Simulation summary

| compound | symmetry | functional | Re(ε) at 633 nm | imaginary permittivity ε″ at 633 nm |
|---|---|---|---|---|
| Al3CdLi4 | #115 | DFT (r2SCAN) | 16 | 21 |
| Hf2AlSn3 | Amm2 | DFT (r2SCAN) | 8.8 | 25 |
| AgPtBaSb2 | #129 | r²SCAN+rVV10 | 1.3 | 7.6 |
| Ir3TiHf2 | #71 | DFT (r2SCAN) | 11 | 21 |
| AuPdCa | #74 | DFT (r2SCAN) | -11 | 17 |
| Pd3Te2 | Cmcm | DFT (r2SCAN) | -10 | 12 |
| Sc4Te4Se | #12 | r²SCAN+rVV10 | 7.8 | 7.2 |
| Sr2Ni2Cu | Immm | DFT (r2SCAN) | -2.1 | 13 |
| GaNiYGe2 | #65 | DFT (r2SCAN) | 8.2 | 19 |
| Ga3Rh2NiSc3 | #189 | DFT (r2SCAN) | 2.9 | 14 |
| Al3ZnPd12 | #123 | DFT (r2SCAN) | -2.1 | 31 |
| CoSrB | #129 | r²SCAN+rVV10 | -0.01 | 8.5 |